DFT results

Calculations on orthorhombic Ag2Se3Sn [Imm2] with r2SCAN+rVV10 yield an ε1 at 633 nm of 7.4 and an optical dielectric constant (imaginary part, 633 nm) of 4.9.

Calculations on monoclinic GaLa2Ni2 [C2/c] with DFT (r2SCAN) yield an ε1 at 633 nm of -0.59 and an optical dielectric constant (imaginary part, 633 nm) of 22.

With DFT (r2SCAN), we obtain for ScMgIrPd [P4mm] an ε1 at 633 nm of -11 and an optical dielectric constant (imaginary part, 633 nm) of 16.

Calculations on tetragonal CaPt2Ti2 [I4/mmm] with DFT (r2SCAN) yield an ε1 at 633 nm of 2.5 and an optical dielectric constant (imaginary part, 633 nm) of 15.

With DFT (r2SCAN), we obtain for Cr2NiRh5 [I4/mmm] an ε1 at 633 nm of -12 and an optical dielectric constant (imaginary part, 633 nm) of 36.

With DFT (r2SCAN), we obtain for Pd4Ag3Au2 [C2/m] an ε1 at 633 nm of -6.9 and an optical dielectric constant (imaginary part, 633 nm) of 18.

Calculations on YFe2Co2 [I4/mmm] with DFT (r2SCAN) yield an ε1 at 633 nm of 1.0 and an optical dielectric constant (imaginary part, 633 nm) of 26.

Calculations on hexagonal AgNdSn [P63mc] with DFT (r2SCAN) yield an ε1 at 633 nm of 2.3 and an optical dielectric constant (imaginary part, 633 nm) of 28.

Calculations on tetragonal Ca5Rh2Sn [I4/mcm] with DFT (r2SCAN) yield an ε1 at 633 nm of 0.46 and an optical dielectric constant (imaginary part, 633 nm) of 16.

With DFT (r2SCAN), we obtain for monoclinic CuPd2Te4 [C2/m] an ε1 at 633 nm of -17 and an optical dielectric constant (imaginary part, 633 nm) of 12.

Calculations on orthorhombic Al3LaRh2 [Cmcm] with DFT (r2SCAN) yield an ε1 at 633 nm of -4.6 and an optical dielectric constant (imaginary part, 633 nm) of 13.

With DFT (r2SCAN), we obtain for orthorhombic Al3Co [Pnma] an ε1 at 633 nm of 8.7 and an optical dielectric constant (imaginary part, 633 nm) of 18.

Calculations on orthorhombic BBr2C2La3 [Pnma] with DFT (r2SCAN) yield an ε1 at 633 nm of 3.8 and an optical dielectric constant (imaginary part, 633 nm) of 3.1.

Calculations on cubic GaPdV6 [Pm-3] with DFT (r2SCAN) yield an ε1 at 633 nm of -4.7 and an optical dielectric constant (imaginary part, 633 nm) of 31.

With DFT (r2SCAN), we obtain for rhombohedral YCmO4 [R-3m] an ε1 at 633 nm of 3.4 and an optical dielectric constant (imaginary part, 633 nm) of 6.4.

With DFT (r2SCAN), we obtain for orthorhombic Al2GeSiY2 [Amm2] an ε1 at 633 nm of 4.6 and an optical dielectric constant (imaginary part, 633 nm) of 22.

Calculations on Sc4Rh2Au [R-3m] with DFT (r2SCAN) yield an ε1 at 633 nm of -3.7 and an optical dielectric constant (imaginary part, 633 nm) of 16.

With DFT (r2SCAN), we obtain for Ba3Au4Sn4 [Immm] an ε1 at 633 nm of -5.3 and an optical dielectric constant (imaginary part, 633 nm) of 12.

Calculations on tetragonal Nb5TaW4 [P4/mmm] with DFT (r2SCAN) yield an ε1 at 633 nm of -2.9 and an optical dielectric constant (imaginary part, 633 nm) of 22.

Calculations on tetragonal CaGa3GeNi [I4mm] with DFT (r2SCAN) yield an ε1 at 633 nm of -0.54 and an optical dielectric constant (imaginary part, 633 nm) of 30.

Calculations on cubic PY6Zn23 [Fm-3m] with DFT (r2SCAN) yield an ε1 at 633 nm of -1.5 and an optical dielectric constant (imaginary part, 633 nm) of 26.

Calculations on orthorhombic Cu3NiSr2 [Fmmm] with DFT (r2SCAN) yield an ε1 at 633 nm of -2.2 and an optical dielectric constant (imaginary part, 633 nm) of 13.

With DFT (r2SCAN), we obtain for monoclinic Ca5Ge5Si2 [C2/m] an ε1 at 633 nm of 6.1 and an optical dielectric constant (imaginary part, 633 nm) of 19.

With DFT (r2SCAN), we obtain for orthorhombic InMg5Pd6 [Immm] an ε1 at 633 nm of -9.0 and an optical dielectric constant (imaginary part, 633 nm) of 6.5.